First-principles data

With r²SCAN, we obtain for Na2AgNbSe4 [I-42m] a conduction-band density-of-states effective mass of 1.5 m₀, a NC (300 K) of 4.8e+19 cm^-3, an energy separation between the two lowest conduction bands of 0.15 eV, a hole effective mass of 0.73 m₀, a hole DOS mass mdh of 3.9 m₀ and an effective density of states in the valence band at 300 K of 2e+20 cm^-3.

Calculations on La3AlCrSe7 [P1] with r2SCAN+rVV10 yield a conduction-band density-of-states effective mass of 3.7 m₀, a NC (300 K) of 1.8e+20 cm^-3, an energy offset of the next same-spin conduction band of 0.01 eV, a hole effective mass of 7.8 m₀, a hole DOS mass mdh of 7.0 m₀ and an effective density of states in the valence band at 300 K of 4.6e+20 cm^-3.

With r2SCAN+rVV10, we obtain for Sr(SeH)I [P63mc] a conduction-band density-of-states effective mass of 1.4 m₀, a NC (300 K) of 4.1e+19 cm^-3, an energy separation between the two lowest conduction bands of 0.90 eV, a hole effective mass of 2.3 m₀, a hole DOS mass mdh of 8.6 m₀ and an effective density of states in the valence band at 300 K of 6.4e+20 cm^-3.

With r2SCAN+U, we obtain for NiPd2O2(SeO4) [C2/c] a conduction-band density-of-states effective mass of 4.3 m₀, a NC (300 K) of 2.2e+20 cm^-3, an energy offset of the next same-spin conduction band of 0.28 eV, a hole effective mass of 1.8 m₀, a hole DOS mass mdh of 3.9 m₀ and an effective density of states in the valence band at 300 K of 1.9e+20 cm^-3.

Calculations on Mo3Te4Se2 [P-6m2] with r2SCAN+rVV10 yield a conduction-band density-of-states effective mass of 1.5 m₀, a NC (300 K) of 4.4e+19 cm^-3, an energy separation between the two lowest conduction bands of 0.89 eV, a hole effective mass of 1.3 m₀, a hole DOS mass mdh of 2.2 m₀ and an effective density of states in the valence band at 300 K of 8.4e+19 cm^-3.

Calculations on Ca3Ga2Si3O12 [Ia-3d] with r²SCAN yield a conduction-band density-of-states effective mass of 0.44 m₀, a NC (300 K) of 7.4e+18 cm^-3, an energy separation between the two lowest conduction bands of 0.91 eV, a hole effective mass of 7.4 m₀, a hole DOS mass mdh of 10 m₀ and an effective density of states in the valence band at 300 K of 8.4e+20 cm^-3.

Calculations on K3Sr2NpO6 [C2/m] with r²SCAN yield a conduction-band density-of-states effective mass of 8.3 m₀, a NC (300 K) of 6e+20 cm^-3, an energy offset of the next same-spin conduction band of 0.00 eV, an energy separation to the opposite-spin conduction band minimum of 0.48 eV, a hole effective mass of 28 m₀ and a hole DOS mass mdh of 11 m₀.

With r2SCAN+rVV10, we obtain for Mg3Sb2 [Fdd2] a conduction-band density-of-states effective mass of 0.68 m₀, a NC (300 K) of 1.4e+19 cm^-3, an energy separation between the two lowest conduction bands of 1.03 eV, a hole effective mass of 0.73 m₀, a hole DOS mass mdh of 1.9 m₀ and an effective density of states in the valence band at 300 K of 6.4e+19 cm^-3. In the lab, Mg3Sb2 (P-3m1) shows a hole mass of 0.57 m_e (approximate).